DFT results

Crystal	Case	Theory	Remark	Result
amorphous Al₂O₃ surface with OH at an areal density of 7.2 nm⁻²	C atom (bonded to H, 2 C and Ru; one of 5 alike) of intact adsorbed RuCpEt(CO)2, coverage 0.90 per nm²	r2SCAN ΔSCF on r2SCAN+rVV10 geometries	not checked against measurements; one small patch, and a learned potential made the glass; the surface is metastable, as it has a lower form	core-level C 1s binding-energy shift (relative to C bonded to H, 2 C and Ru in gaseous RuCpEt(CO)2) -0.45 eV; initial-state part of the C 1s shift (relative to C bonded to H, 2 C and Ru in gaseous RuCpEt(CO)2) 0.28 eV
amorphous SiO₂ surface with OH at an areal density of 4.1 nm⁻²	C atom (in a molecule with no bond to the surface; bonded to 3 H and C; one of 6 alike) of intact adsorbed SiH2(NHtBu)2, coverage 0.69 per nm²	HSE06 ΔSCF on r2SCAN+rVV10 geometries	not checked against measurements; one small patch, and a learned potential made the glass; the surface is metastable, as it has a lower form	core-level C 1s binding-energy shift (relative to C bonded to 3 H and C in gaseous SiH2(NHtBu)2) -0.28 eV